1. wurtzite AlN (space group P63mc), Sc on Al's site next to Y on Al's site, charge 0, atom: Sc with 5 N at 2.03 to 2.82 Å, part of the defect: r2SCAN ground-state partial charge on scandium from Bader analysis 1.83 e
2. Ni3Si (space group Pm-3m), Sc on Ni's site: r2SCAN Bader charge on Sc 1.45 e, local magnetic moment on Sc 0 Bohr magnetons, defect relaxation volume 10.5 Å^3, d$_{min}$(Sc-Ni) 2.50 Å, d$_{min}$(Sc-Si) 2.65 Å
3. RuSi (space group Pm-3m), scandium atom occupying a silicon lattice site (Sc$_\text{Si}$): r2SCAN Bader charge on Sc 1.47 e, local magnetic moment on Sc 0 Bohr magnetons, defect relaxation volume 5.3 Å^3, d$_{min}$(Sc-Ru) 2.61 Å, d$_{min}$(Sc-Si) 2.90 Å